Task: estimate the LDA result for a two-dimensional (2D) nanosheet of Hf2VS4Te2 in C2/m (N = 2 layers).
Answer: net moment 0.17 μB/atom

Q: What does TASK give for the (010) Sr2FeTaO6 surface in P21/c (11.2 Å thick film) (remark: not the ground state)?
A: The net moment is 0.50 μB/atom.

Task: estimate the MS-B86bl result for a sheet of MnCo2Se6 in C2/m (1 layer).
Answer: net moment 0.30 μB/atom

Task: estimate the r²SCAN result for Mn4FeRh7Si4 in P-43m.
Answer: net moment 1.19 μB/atom

Q: What does HSE give for the (110) surface of Mn4FeNi5 in P4/mmm (7.7 Å film)?
A: The net moment is 2.44 μB/atom.

Q: What does GGA-PBEsol give for a (11-20)-oriented film of PtNiO2 (slab thickness of about 7 Å, indexed in the ordered cell, Ni atoms nearest the surface replaced with Cr)?
A: The net moment is 0.44 μB/atom.

Q: What does HISS give for CoTeO3 (cobalt(II) tellurite) in Pnma (remark: not the ground state)?
A: The net moment is 0.60 μB/atom.

Q: What does GGA-PBEsol give for a (010)-oriented film of Cr2B (dichromium boride) (approximately 7 Å thick, with Fe on the outermost Cr sites)?
A: The net moment is 0.08 μB/atom.

Task: estimate the r²SCAN result for Cu3Au-type PtNi3.
Answer: net moment 0.71 μB/atom
When it is measured, the saturation moment per atom is 0.415 μB (Cu3Au type, 0 K, ordered state).

Task: estimate the PBEsol+SOC result for a (0001)-oriented film of NbAu4 (~12 Å slab cut parallel to {111} of the cubic parent structure, with Ni occupying the outermost Au sites) (remark: doubtful).
Answer: net moment 0.22 μB/atom

Q: What does LDA give for the (110) surface of CrMn2Si in Fm-3m (5.9 Å film) (remark: doubtful)?
A: The net moment is 0.32 μB/atom.

Q: What does GGA-PBEsol give for FeMn3Co2Pt4 in Amm2 (remark: not the ground state)?
A: The net moment is 1.68 μB/atom.